Calculated properties

TASK run on Al2AsSb (P3m1) finished: mean electron effective mass = 0.17 electron masses
HSE06 run on HfIn2Al (I-4m2, No. 119) finished: volume = 21 Å³ per atom
HSE06 run on Y3Sc2GaN6 (P4/mmm, No. 123), constrained to the Y3Sc2InN6 lattice finished: calculated band gap = 1.2 eV
r2SCAN run on Be3HgTe4 (P-43m, No. 215), -3% (110) biaxial strain finished: energy relative to the unstrained cell = 15.70 meV/atom, mean in-plane stress, positive in tension = -3.324 GPa
LDA run on Al5B2P2N5 (R3m, No. 160) (remark: doubtful: it includes the strain energy of another functional's geometry) finished: formation energy = -1.1 eV per atom
PBEsol run on Ti2MoPt (Fm-3m, No. 225) finished: formation energy = -0.7 eV per atom
rSCAN run on L12 ZrPt3 (Pm-3m, No. 221) finished: formation energy = -1.1 eV per atom [observed: ZrPt3 (P63/mmc): formation enthalpy = -552 kJ/mol, or -1.43 eV/atom (298 K)]
r2SCAN run on NbMo2C2N (Amm2, No. 38) finished: formation energy = -0.5 eV per atom
r2SCAN run on spinel MnV2O4, constrained to the ZnV2O4 lattice finished: calculated band gap = 0.0 eV
r2SCAN run on SiC (I212121) finished: lowest optical phonon at the zone centre (negative if imaginary) = 253.2 cm⁻¹
SevenNet-0 (machine-learned potential) run on K2Ag2ThS4 (C2/m, No. 12), [100] axis strained uniaxially by -1.6% (remark: without LO-TO splitting) finished: highest zone-center phonon frequency = 272 cm⁻¹
r2SCAN run on BaSr2Mg (P4mm, No. 99), constrained to the BaSr2Zn lattice finished: mean distance to the nearest neighbour = 3.697 Å, mean distance from the Mg site to its 8 nearest neighbours = 3.586 Å
r2SCAN run on TiGaSi (Cmcm) finished: lattice constant a = 3.646 Å, lattice constant b = 13.59 Å, lattice constant c = 3.619 Å, density = 5.396 g/cm³, mean distance to the nearest neighbour = 2.546 Å, shortest distance from Ga to its first shell of neighbours = 2.570 Å
PET-MAD-S 1.6 (machine-learned potential) run on Ca4Mg2SbAsBi2 (Cm) finished: volume = 29 Å³ per atom
PBEsol run on CdMgSTe (Pmm2, No. 25), ε_biax = -2.25% in the (100) plane, all other strains zero finished: lowest optical phonon at the zone centre (negative if imaginary) = 44.59 cm⁻¹
PBEsol run on TaRhNi4 (F-43m, No. 216), -1.5% (001) biaxial strain finished: density of states within about 0.2 eV of the Fermi level = 1.095 states/eV per atom, energy relative to the unstrained cell = 7.732 meV/atom, mean in-plane stress, positive in tension = -7.212 GPa